According to ωB97M-V/C-PCM//B3LYP-D4, the aqueous oxidation of the Si-Si bond of Si(SiH3)(OH)2-SiH3 (a cluster model of silicon) by H2O2 with HCl (3 further explicit waters, etchant at 1 mol/L, its parts already together, multistep oxidation) (remark: this method missed its lab check; the change with temperature is unreliable) has a log10 of the Eyring rate per bond in s⁻¹ (80 °C, 1 mol/L of preassociated etchant) of -1.2.

At the ωB97M-V/C-PCM//B3LYP-D4 level, the aqueous cleavage of the Ge-O bond of GeCl3-OGeH3 (a cluster model of GeO2) by HF with H3O⁺ (3 further explicit waters, etchant at 1 mol/L, its parts already together, associative path) (remark: this method missed its lab check; the change with temperature is unreliable) shows a log10 of the Eyring rate per bond in s⁻¹ (80 °C, 1 mol/L of preassociated etchant) of 2.3.

At the DLPNO-CCSD(T)/CBS//B3LYP-D4 plus ωB97M-V/SMD solvation level, the aqueous Si-Si cleavage reaction between HF and the Si(SiH3)2(OH)-SiH3 cluster model of silicon (plus 2 explicit H2O, etchant conc. 1 M, proceeding associatively) (remark: this method missed its lab check; the change with temperature is unreliable) shows a log10 of the Eyring rate per bond in s⁻¹ (80 °C, 1 mol/L of etchant) of -6.5.

According to LC-ωPBE-D3(BJ)/SMD//B3LYP-D4, the reaction [In(OH)3–OSi(OH)3]⁻(aq) + HF(aq) (In–O cleavage, In silicate cluster model) (plus 3 explicit H2O, etchant conc. 1 M, route beginning with attachment of the incoming group to the metal) (remark: this method missed its lab check; the change with temperature is unreliable; the metal has fewer neighbors than in many solids, so may react far more easily than its film; the metal may hold too few waters; ωB97M-V's barriers on metals are below measured ones; forms with a further bridge, which can be much lower, were left out) has a log10 of the Eyring rate per bond in s⁻¹ (80 °C, 1 mol/L of etchant) of 7.9.

At the PBE0-D3(BJ)/SMD//B3LYP-D4 level, the aqueous cleavage of the Si-O bond of Si(OH)-O at a corner of the cage Si4O6, whose other corners bear H (a cluster model of SiO2) by F⁻ (3 further explicit waters, etchant at 1 mol/L, associative path) (remark: this method missed its lab check; the change with temperature is unreliable) shows a log10 of the Eyring rate per bond in s⁻¹ (80 °C, 1 mol/L of etchant) of 5.5.

According to PBE0-D3(BJ)/SMD//B3LYP-D4, the aqueous cleavage of the Si-O bond of Si(OH)3-OCH3 (a cluster model of deposited SiO2) by HF (3 further explicit waters, etchant at 1 mol/L, associative path) (remark: this method missed its lab check; the change with temperature is unreliable) has a log10 of the Eyring rate per bond in s⁻¹ (80 °C, 1 mol/L of etchant) of 1.6.

According to PBE0-D3(BJ)/SMD//B3LYP-D4, cleavage of the Si–C bond in Si(OSiH3)3-CH3, a molecular model of low-k organosilicate glass, by aqueous HF (3 additional explicit water molecules, 1 M etchant, direct pathway without adduct formation) (remark: this method missed its lab check; the change with temperature is unreliable) has a log10 of the Eyring rate per bond in s⁻¹ (80 °C, 1 mol/L of etchant) of -14.8.

At the LC-ωPBE-D3(BJ)/SMD//B3LYP-D4 level, the aqueous-phase H2O2/NH3 oxidation of the Si–Si bond in a Si(SiH3)F2-SiH3 cluster representing silicon (3 additional explicit water molecules, 1 M preassociated etchant, stepwise oxidation) (remark: this method missed its lab check; the change with temperature is unreliable) shows a log10 of the Eyring rate per bond in s⁻¹ (80 °C, 1 mol/L of preassociated etchant) of 5.1.

According to LC-ωPBE-D3(BJ)/SMD//B3LYP-D4, the aqueous cleavage of the Si-H bond of Si(GeH3)(SiH3)(OH)-H (a cluster model of SiGe) by F⁻ (3 further explicit waters, etchant at 1 mol/L, associative path) (remark: this method missed its lab check; the change with temperature is unreliable) has a log10 of the Eyring rate per bond in s⁻¹ (80 °C, 1 mol/L of etchant) of -2.8.

According to r²SCAN-D4/SMD//B3LYP-D4, Si nitride Si-N scission by H3PO4 (Si(NH2)3-NHSi(NH2)3 cluster, aqueous phase) (plus 3 explicit H2O, etchant conc. 1 M, proceeding associatively) (remark: this method missed its lab check; the change with temperature is unreliable; probably overstates the barrier, as another protonated group would leave first; ωB97M-V's Si-N barriers are far below those from measured etch rates) has a log10 of the Eyring rate per bond in s⁻¹ (80 °C, 1 mol/L of etchant) of 8.8 and a log10 of the Eyring rate per bond in s⁻¹ (160 °C, 1 mol/L of etchant) of 9.6.

According to LC-ωPBE-D3(BJ)/SMD//B3LYP-D4, the aqueous cleavage of the Y-O bond of Y(OH)2(H2O)-OSi(OH)3 (a cluster model of a silicate of Y) by H2O2 (keeping its O-O bond) (3 further explicit waters, etchant at 1 mol/L, a path on which the metal first binds the new group) (remark: this method missed its lab check; the change with temperature is unreliable; the metal has fewer neighbors than in many solids, so may react far more easily than its film; the metal may hold too few waters; ωB97M-V's barriers on metals are below measured ones; forms with a further bridge, which can be much lower, were left out) has a log10 of the Eyring rate per bond in s⁻¹ (80 °C, 1 mol/L of etchant) of 5.2.

At the LC-ωPBE-D3(BJ)/SMD//B3LYP-D4 level, the aqueous cleavage of the Si-O bond of SiF3-OGe(OH)3 (a cluster model of SiGe's oxide) by water (helped by H3PO4) (plus 3 explicit H2O, etchant conc. 1 M, proceeding associatively) (remark: this method missed its lab check; the change with temperature is unreliable) shows a log10 of the Eyring rate per bond in s⁻¹ (80 °C, 1 mol/L of etchant) of 5.0 and a log10 of the Eyring rate per bond in s⁻¹ (160 °C, 1 mol/L of etchant) of 4.2.

According to ωB97M-V/C-PCM//B3LYP-D4, the aqueous cleavage of the Ge-O bond of Ge(GeH3)3-OGeH3 (a cluster model of germanium's native oxide) by water (3 additional explicit water molecules, pure water, direct pathway without an adduct) (remark: this method missed its lab check; the change with temperature is unreliable) has a log10 of the Eyring rate per bond in s⁻¹ (80 °C, in pure water) of -4.4 and a log10 of the Eyring rate per bond in s⁻¹ (160 °C, in pure water) of -2.8.

According to ωB97M-V/C-PCM//B3LYP-D4, the aqueous cleavage of the Si-Ge bond of SiH(GeH3)F-GeH3 (a cluster model of SiGe) by HF2⁻ (3 further explicit waters, etchant at 1 mol/L, associative path) (remark: this method missed its lab check; the change with temperature is unreliable; rough, as its top isn't a saddle; B3LYP-D4 and ωB97M-V disagree, so the saddle may be misplaced; ωB97M-V's barriers for Ge and SiGe are far above those from measured etch rates) has a log10 of the Eyring rate per bond in s⁻¹ (80 °C, 1 mol/L of etchant) of 4.1.

According to r²SCAN-D4/SMD//B3LYP-D4, B–O bond rupture in the monoanion [BF(OH)2-OH]⁻ on reaction with HF in aqueous medium (3 extra explicit H2O, [etchant] = 1 M, dissociative mechanism) (remark: this method missed its lab check; the change with temperature is unreliable) has a log10 of the Eyring rate per bond in s⁻¹ (80 °C, 1 mol/L of etchant) of 7.8.

According to ωB97M-V/C-PCM//B3LYP-D4, Hf-O bond breaking by F⁻(aq) in HfO2 modeled as a Hf(OH)3-OHf(OH)3 cluster (no further explicit waters, etchant at 1 mol/L, a path on which the metal first binds the new group) (remark: this method missed its lab check; the change with temperature is unreliable; the metal has fewer neighbors than in many solids, so may react far more easily than its film; the metal may hold too few waters; with so few waters the separated reactants lie too high, so the etchant seems too reactive; ωB97M-V's barriers on metals are below measured ones; forms with a further bridge, which can be much lower, were left out) has a log10 of the Eyring rate per bond in s⁻¹ (80 °C, 1 mol/L of etchant) of -7.3.

At the PBE0-D3(BJ)/SMD//B3LYP-D4 level, the aqueous-phase reaction of H2O with SiH2(SiH3)-SiH3 (Si cluster model) that breaks the Si-Si bond (3 additional explicit water molecules, pure water, direct pathway without an adduct) (remark: this method missed its lab check; the change with temperature is unreliable) shows a log10 of the Eyring rate per bond in s⁻¹ (80 °C, in pure water) of -7.4 and a log10 of the Eyring rate per bond in s⁻¹ (160 °C, in pure water) of -5.0.

At the PBE0-D3(BJ)/SMD//B3LYP-D4 level, the breaking of the silicon-silicon bond in Si(OH)3-SiH3 (a molecular model of silicon) by the HF2⁻ ion in water (1 further explicit water, etchant at 1 mol/L, associative path) (remark: this method missed its lab check; the change with temperature is unreliable; with so few waters the separated reactants lie too high, so the etchant seems too reactive) shows a log10 of the Eyring rate per bond in s⁻¹ (80 °C, 1 mol/L of etchant) of 3.4.

At the ωB97M-V/C-PCM//B3LYP-D4 level, the aqueous cleavage of the Si-Si bond of SiH2(OH)-SiH2PH2 (a cluster model of phosphorus-doped silicon) by F⁻ (plus 3 explicit H2O, etchant conc. 1 M, proceeding associatively) (remark: this method missed its lab check; the change with temperature is unreliable) shows a log10 of the Eyring rate per bond in s⁻¹ (80 °C, 1 mol/L of etchant) of 4.6.

According to DLPNO-CCSD(T)/CBS//B3LYP-D4 plus ωB97M-V/SMD solvation, the aqueous cleavage of the Si-N bond of SiF3-NHSiH3 (a cluster model of silicon nitride) by NH2OH (by its O) (plus 3 explicit H2O, etchant conc. 1 M, proceeding associatively) (remark: this method missed its lab check; the change with temperature is unreliable; another path, with a much lower barrier, may be taken instead; ωB97M-V's Si-N barriers are far below those from measured etch rates) has a log10 of the Eyring rate per bond in s⁻¹ (80 °C, 1 mol/L of etchant) of 5.4.

According to DLPNO-CCSD(T)/CBS//B3LYP-D4 plus ωB97M-V/SMD solvation, the aqueous cleavage of the Si-Si bond of Si(OH)3-SiH2BH3⁻ (a cluster model of boron-doped silicon) by F⁻ (plus 3 explicit H2O, etchant conc. 1 M, proceeding associatively) (remark: this method missed its lab check; the change with temperature is unreliable; continuum solvation is poor at so high a charge) has a log10 of the Eyring rate per bond in s⁻¹ (80 °C, 1 mol/L of etchant) of -6.2.

At the r²SCAN-D4/SMD//B3LYP-D4 level, the aqueous oxidation of the Si-Sb bond of SiH2(OH)-SbH2 (a cluster model of antimony-doped silicon) by peracetic acid (extra explicit H2O: 3, etchant: 1 mol/L, reaction type: multistep oxidation) (remark: this method missed its lab check; the change with temperature is unreliable; B3LYP-D4 and ωB97M-V disagree, so the saddle may be misplaced) shows a log10 of the Eyring rate per bond in s⁻¹ (80 °C, 1 mol/L of etchant) of 0.6.

According to PBE0-D3(BJ)/SMD//B3LYP-D4, the splitting of the Si-H bond of the SiGe model compound SiH(GeH3)F-H by the F⁻ anion in water (plus 3 explicit H2O, etchant conc. 1 M, proceeding associatively) (remark: this method missed its lab check; the change with temperature is unreliable) has a log10 of the Eyring rate per bond in s⁻¹ (80 °C, 1 mol/L of etchant) of -1.8.

According to LC-ωPBE-D3(BJ)/SMD//B3LYP-D4, the aqueous cleavage of the Si-N bond of Si(OH)2F-NHSiH3 (a cluster model of silicon nitride) by acid hydrolysis with H3O⁺ (3 further explicit waters, etchant at 1 mol/L, associative path) (remark: this method missed its lab check; the change with temperature is unreliable; ωB97M-V's Si-N barriers are far below those from measured etch rates) has a log10 of the Eyring rate per bond in s⁻¹ (80 °C, 1 mol/L of etchant) of 3.3 and a log10 of the Eyring rate per bond in s⁻¹ (160 °C, 1 mol/L of etchant) of 3.2.